DFT results

1. reaction Ti(C6H6)2(g) → TiC(s) + 8 C(s) + 3 CH4(g): optB88-vdW//rev-vdW-DF2 (remark: this method missed its lab check, putting depositions too far uphill) ΔE_elec of reaction -5.72 eV, Gibbs free energy of reaction at 200 °C and 1 bar partial pressure of each gas -6.87 eV, Gibbs free energy of reaction at 300 °C and 1 bar partial pressure of each gas -7.08 eV, Gibbs free energy of reaction at 400 °C and 1 bar partial pressure of each gas -7.28 eV
2. reaction Pt(CH3)2(cod)(g) + 45/2 O3(g) → Pt(s) + 10 CO2(g) + 13/2 H2(g) + 45/2 O2(g) + 5/2 H2O(g), cod: 1,5-cyclooctadiene: optB88-vdW//rev-vdW-DF2 (remark: this method missed its lab check, putting depositions too far uphill) ΔE_elec of reaction -75.50 eV, Gibbs free energy of reaction at 200 °C and 1 bar partial pressure of each gas -88.15 eV, Gibbs free energy of reaction at 300 °C and 1 bar partial pressure of each gas -90.63 eV, Gibbs free energy of reaction at 400 °C and 1 bar partial pressure of each gas -93.07 eV
3. reaction 1/2 [NiCl2]2(g) + 1/3 B2H6(g) → Ni(s) + 2/3 BCl3(g) + H2(g): RPBE//rev-vdW-DF2 (remark: this method missed its lab check, putting depositions too far uphill) ΔE_elec of reaction -1.41 eV, Gibbs free energy of reaction at 200 °C and 1 bar partial pressure of each gas -1.79 eV, Gibbs free energy of reaction at 300 °C and 1 bar partial pressure of each gas -1.85 eV, Gibbs free energy of reaction at 400 °C and 1 bar partial pressure of each gas -1.90 eV
4. the reaction Al(CH3CH(CH2)CH3)3(g) + Ru(EtCp)2(g) → RuAl(s) + 7/4 EtCpH(g) + 3 CH3C(CH2)CH3(g) + 7/8 C2H4(g), EtCpH: 1-ethylcyclopentadiene: RPBE//rev-vdW-DF2 (remark: this method missed its lab check, putting depositions too far uphill) ΔE_elec of reaction 0.15 eV, Gibbs free energy of reaction at 200 °C and 1 bar partial pressure of each gas -3.08 eV, Gibbs free energy of reaction at 300 °C and 1 bar partial pressure of each gas -3.69 eV, Gibbs free energy of reaction at 400 °C and 1 bar partial pressure of each gas -4.31 eV
5. reaction Ir(hfac)(CO)2(g) + 5 NH3(g) → Ir(s) + 2 CO2(g) + 5 HCN(g) + 5/2 H2(g) + 6 HF(g), hfac: hexafluoroacetylacetonate: optB88-vdW//rev-vdW-DF2 (remark: this method missed its lab check, putting depositions too far uphill) ΔE_elec of reaction 5.62 eV, Gibbs free energy of reaction at 200 °C and 1 bar partial pressure of each gas -2.14 eV, Gibbs free energy of reaction at 300 °C and 1 bar partial pressure of each gas -3.52 eV, Gibbs free energy of reaction at 400 °C and 1 bar partial pressure of each gas -4.91 eV
6. reaction 7/3 Ru(s) + Ru(hfac)2(CO)2(g) → 9 C(s) + 10/3 RuF3(g) + 3 CO2(g) + 2 HF(g), hfac: hexafluoroacetylacetonate: optB88-vdW//rev-vdW-DF2 (remark: this method missed its lab check, putting depositions too far uphill) ΔE_elec of reaction 5.79 eV, Gibbs free energy of reaction at 200 °C and 1 bar partial pressure of each gas -0.93 eV, Gibbs free energy of reaction at 300 °C and 1 bar partial pressure of each gas -2.22 eV, Gibbs free energy of reaction at 400 °C and 1 bar partial pressure of each gas -3.50 eV
7. the reaction Ti(CH3CH(CH3)O)4(g) + (CH3)2NNH2(g) → TiN(s) + 3 CH3C(CH3)O(g) + CH3CH2CH3(g) + HN(CH3)2(g) + 1/2 H2(g) + H2O(g): r2SCAN+rVV10//rev-vdW-DF2 (remark: this method missed its lab check, putting depositions too far uphill) ΔE_elec of reaction 1.41 eV, Gibbs free energy of reaction at 200 °C and 1 bar partial pressure of each gas -2.47 eV, Gibbs free energy of reaction at 300 °C and 1 bar partial pressure of each gas -3.18 eV, Gibbs free energy of reaction at 400 °C and 1 bar partial pressure of each gas -3.89 eV
8. reaction TiI4(g) + 7/3 SiH3CH3(g) → TiSi(s) + 4/3 SiI3CH3(g) + 3 H2(g) + CH4(g): optB88-vdW//rev-vdW-DF2 (remark: this method missed its lab check, putting depositions too far uphill) ΔE_elec of reaction -0.09 eV, Gibbs free energy of reaction at 200 °C and 1 bar partial pressure of each gas -0.94 eV, Gibbs free energy of reaction at 300 °C and 1 bar partial pressure of each gas -1.10 eV, Gibbs free energy of reaction at 400 °C and 1 bar partial pressure of each gas -1.28 eV
9. reaction Ti(CH3)2Cp2(g) + 18 SiH2Cl2(g) → TiSi2(s) + 16 SiCl2(g) + 12 CH4(g) + 4 HCl(g): RPBE//rev-vdW-DF2 (remark: this method missed its lab check, putting depositions too far uphill) ΔE_elec of reaction 9.42 eV, Gibbs free energy of reaction at 200 °C and 1 bar partial pressure of each gas 1.03 eV, Gibbs free energy of reaction at 300 °C and 1 bar partial pressure of each gas -0.90 eV, Gibbs free energy of reaction at 400 °C and 1 bar partial pressure of each gas -2.80 eV
10. reaction 2 Ni(EtCp)2(g) + 9/2 [AlH(CH3)2]2(g) → Ni2Al3(s) + 6 Al(CH3)3(g) + 4 cyclo[C(CHCH3)CHCHCHCH](g) + 13/2 H2(g): optB88-vdW//rev-vdW-DF2 (remark: this method missed its lab check, putting depositions too far uphill) ΔE_elec of reaction 3.02 eV, Gibbs free energy of reaction at 200 °C and 1 bar partial pressure of each gas -4.64 eV, Gibbs free energy of reaction at 300 °C and 1 bar partial pressure of each gas -6.03 eV, Gibbs free energy of reaction at 400 °C and 1 bar partial pressure of each gas -7.43 eV
11. reaction 2 Al(C2H5)3(g) + 1/3 Ru3(CO)12(g) → RuAl2(s) + 6 C2H4(g) + 4 CO(g) + 3 H2(g): RPBE//rev-vdW-DF2 (remark: this method missed its lab check, putting depositions too far uphill) ΔE_elec of reaction 5.32 eV, Gibbs free energy of reaction at 200 °C and 1 bar partial pressure of each gas -2.49 eV, Gibbs free energy of reaction at 300 °C and 1 bar partial pressure of each gas -3.89 eV, Gibbs free energy of reaction at 400 °C and 1 bar partial pressure of each gas -5.27 eV
12. the reaction Co(iPr-dad)2(g) + 10 H2(g) → Co(s) + 4 HCN(g) + 12 CH4(g), iPr-dad: 1,4-diisopropyl-1,4-diazabutadiene: optB88-vdW//rev-vdW-DF2 (remark: this method missed its lab check, putting depositions too far uphill) ΔE_elec of reaction -3.24 eV, Gibbs free energy of reaction at 200 °C and 1 bar partial pressure of each gas -7.20 eV, Gibbs free energy of reaction at 300 °C and 1 bar partial pressure of each gas -8.16 eV, Gibbs free energy of reaction at 400 °C and 1 bar partial pressure of each gas -9.08 eV
13. reaction Cu(P(CH3)3)(acac)(g) + 3 Al(CH3)3(g) → CuAl2(s) + Al(acac)(CH3)2(g) + P(CH3)3(g) + 7 CH3(g), acac: acetylacetonate: RPBE//rev-vdW-DF2 (remark: this method missed its lab check, putting depositions too far uphill) ΔE_elec of reaction 9.22 eV, Gibbs free energy of reaction at 200 °C and 1 bar partial pressure of each gas 5.64 eV, Gibbs free energy of reaction at 300 °C and 1 bar partial pressure of each gas 5.02 eV, Gibbs free energy of reaction at 400 °C and 1 bar partial pressure of each gas 4.41 eV
14. reaction ScCp2Cl(g) + 5/2 SiH3N(CH3)2(g) → ScSi(s) + 25/4 C2H4(g) + SiH3Cl(g) + 5/2 HCN(g) + 1/2 SiH4(g): RPBE//rev-vdW-DF2 (remark: this method missed its lab check, putting depositions too far uphill) ΔE_elec of reaction 6.39 eV, Gibbs free energy of reaction at 200 °C and 1 bar partial pressure of each gas 0.91 eV, Gibbs free energy of reaction at 300 °C and 1 bar partial pressure of each gas -0.13 eV, Gibbs free energy of reaction at 400 °C and 1 bar partial pressure of each gas -1.17 eV
15. reaction Ni(EtCp)2(g) + 1/2 Si2Cl6(g) + 1/2 H2(g) → NiSi(s) + 2 cyclo[C(CHCH3)CHCHCHCH](g) + 3 HCl(g): optB88-vdW//rev-vdW-DF2 (remark: this method missed its lab check, putting depositions too far uphill) ΔE_elec of reaction 2.80 eV, Gibbs free energy of reaction at 200 °C and 1 bar partial pressure of each gas 0.38 eV, Gibbs free energy of reaction at 300 °C and 1 bar partial pressure of each gas -0.06 eV, Gibbs free energy of reaction at 400 °C and 1 bar partial pressure of each gas -0.50 eV
16. reaction Hf(CH3O)(MeCp)2(CH3)(g) + 1/2 Si2H6(g) → HfSi(s) + 2 cyclo[C(CH2)CHCHCHCH](g) + HCHO(g) + 5/2 H2(g) + CH4(g): rev-vdW-DF2 (remark: this method missed its lab check, putting depositions too far uphill) ΔE_elec of reaction 4.85 eV, Gibbs free energy of reaction at 200 °C and 1 bar partial pressure of each gas 1.18 eV, Gibbs free energy of reaction at 300 °C and 1 bar partial pressure of each gas 0.52 eV, Gibbs free energy of reaction at 400 °C and 1 bar partial pressure of each gas -0.14 eV
17. reaction Zr(CH3O)(MeCp)2(CH3)(g) + 2 SiH4(g) → ZrSi2(s) + 2 cyclo[C(CH2)CHCHCHCH](g) + 1/2 C2H2(g) + CO(g) + 15/2 H2(g): r2SCAN+rVV10//rev-vdW-DF2 (remark: this method missed its lab check, putting depositions too far uphill) ΔE_elec of reaction 8.09 eV, Gibbs free energy of reaction at 200 °C and 1 bar partial pressure of each gas 2.22 eV, Gibbs free energy of reaction at 300 °C and 1 bar partial pressure of each gas 1.21 eV, Gibbs free energy of reaction at 400 °C and 1 bar partial pressure of each gas 0.19 eV
18. reaction 2 Ru(Me-amd)2(CO)2(g) + Si3H8(g) → Ru2Si3(s) + 4 CH3NCCH2(g) + 4 HCN(g) + 4 CO(g) + 10 H2(g), Me-amd: N,N'-dimethylacetamidinate: optB88-vdW//rev-vdW-DF2 (remark: this method missed its lab check, putting depositions too far uphill) ΔE_elec of reaction 14.35 eV, Gibbs free energy of reaction at 200 °C and 1 bar partial pressure of each gas -0.42 eV, Gibbs free energy of reaction at 300 °C and 1 bar partial pressure of each gas -3.00 eV, Gibbs free energy of reaction at 400 °C and 1 bar partial pressure of each gas -5.60 eV
19. reaction 9 MoO2Br2(g) + 13 SiCl4(g) + 26 H2(g) → Mo3Si(s) + 6 MoOBr3(g) + 12 SiO(g) + 52 HCl(g): r2SCAN+rVV10//rev-vdW-DF2 (remark: this method missed its lab check, putting depositions too far uphill) ΔE_elec of reaction 62.28 eV, Gibbs free energy of reaction at 200 °C and 1 bar partial pressure of each gas 43.89 eV, Gibbs free energy of reaction at 300 °C and 1 bar partial pressure of each gas 40.12 eV, Gibbs free energy of reaction at 400 °C and 1 bar partial pressure of each gas 36.40 eV
20. reaction Cu(P(CH3)3)Cp(g) + Al(CH3)3(g) → Cu(s) + Al(CH3)2Cp(g) + P(CH3)3(g) + 1/2 C2H4(g) + 1/2 H2(g): optB88-vdW//rev-vdW-DF2 (remark: this method missed its lab check, putting depositions too far uphill) ΔE_elec of reaction -0.18 eV, Gibbs free energy of reaction at 200 °C and 1 bar partial pressure of each gas -0.76 eV, Gibbs free energy of reaction at 300 °C and 1 bar partial pressure of each gas -0.86 eV, Gibbs free energy of reaction at 400 °C and 1 bar partial pressure of each gas -0.96 eV
21. reaction 2 MoOCl4(g) + 8/7 (CH3)2NNH2(g) → Mo2N(s) + 6/7 CO2(g) + 8/7 HCN(g) + 2/7 CO(g) + 1/14 N2(g) + 8 HCl(g): r2SCAN+rVV10//rev-vdW-DF2 (remark: this method missed its lab check, putting depositions too far uphill) ΔE_elec of reaction 4.08 eV, Gibbs free energy of reaction at 200 °C and 1 bar partial pressure of each gas -1.58 eV, Gibbs free energy of reaction at 300 °C and 1 bar partial pressure of each gas -2.57 eV, Gibbs free energy of reaction at 400 °C and 1 bar partial pressure of each gas -3.56 eV
22. reaction Ni(acac)2(g) + 5 AlH(CH3)2(g) → NiAl3(s) + 2 Al(acac)(CH3)2(g) + 5/2 H2(g) + 6 CH3(g), acac: acetylacetonate: rev-vdW-DF2 (remark: this method missed its lab check, putting depositions too far uphill) ΔE_elec of reaction 2.34 eV, Gibbs free energy of reaction at 200 °C and 1 bar partial pressure of each gas -0.17 eV, Gibbs free energy of reaction at 300 °C and 1 bar partial pressure of each gas -0.63 eV, Gibbs free energy of reaction at 400 °C and 1 bar partial pressure of each gas -1.07 eV
23. reaction 5 Mo((CH3)3CN)2(N(CH3)2)2(g) + 3 SiHCl3(g) → Mo5Si3(s) + 15/2 CH3C(CH2)CH3(g) + 10 CH3NCH2(g) + 10 HCN(g) + 12 H2(g) + 9 HCl(g): rev-vdW-DF2 (remark: this method missed its lab check, putting depositions too far uphill) ΔE_elec of reaction 38.88 eV, Gibbs free energy of reaction at 200 °C and 1 bar partial pressure of each gas 5.35 eV, Gibbs free energy of reaction at 300 °C and 1 bar partial pressure of each gas -0.56 eV, Gibbs free energy of reaction at 400 °C and 1 bar partial pressure of each gas -6.49 eV
24. the reaction Ru(chd)(CO)3(g) + 3 H2O(g) → Ru(s) + C6H6(g) + 3 CO2(g) + 4 H2(g), chd: 1,3-cyclohexadiene: r2SCAN+rVV10//rev-vdW-DF2 (remark: this method missed its lab check, putting depositions too far uphill) ΔE_elec of reaction 0.66 eV, Gibbs free energy of reaction at 200 °C and 1 bar partial pressure of each gas -2.15 eV, Gibbs free energy of reaction at 300 °C and 1 bar partial pressure of each gas -2.59 eV, Gibbs free energy of reaction at 400 °C and 1 bar partial pressure of each gas -3.03 eV